First-principles data

formula  symmetry  system  functional  result
(0001)-oriented Zn₅Al₉ surface  R3̄m, no. 166  -  the study of adsorption in HSE06 (starting from r2SCAN's structures)  Ead of Cl using HSE06 -0.72 eV
Zr₂BiN  P6₃/mmc, no. 194  -  DFT-r2SCAN  E_form -1.1 eV atom⁻¹
MgZr₂Nb₂Al₅  R3̄m, no. 166  -  DFT-r2SCAN  volume per atom 18 Å3/atom
Li₂AgI₃  Cmc2₁, no. 36  -  r2SCAN+rVV10  density ρ 4.22 g/cc; energy above the convex hull of competing phases 10 meV per atom; cohesive energy 2.79 eV atom⁻¹
SrCa3Hf4O12  R3  -  DFT-HSE06  calculated band gap Eg 6.2 eV
HfBi2  Pnnm  (100) surface  r2SCAN+rVV10  surface energy γ 0.9 J/m2
hexagonal yttrium orthoaluminate  P6₃/mmc, no. 194  -  r2SCAN+U, at the ground state's structure  Ce(III) 5d level depth below EC (est.) 0.05 eV
Sc₄Si₃  I4̄3d, no. 220  -  DFT-r2SCAN  net magnetization 0.0 μ_B/atom
(001)-oriented Ca₂Ag₅Bi₅Ge₅(OH)Se₁₆F surface  P2₁/m, no. 11  -  r2SCAN+rVV10  valence band maximum below the vacuum level 2.3 eV
perovskite lanthanum vanadite  Pnma, no. 62  -  r2SCAN+U  E_form -3.3 eV atom⁻¹
(102)-oriented Li₄CuGa₂SbS₈ surface  P4̄2m, no. 111  -  DFT-r2SCAN  surface energy γ 0.6 J/m2
CoFe4Se4  I4/m  -  DFT-r2SCAN  net magnetization 0.0 μ_B/atom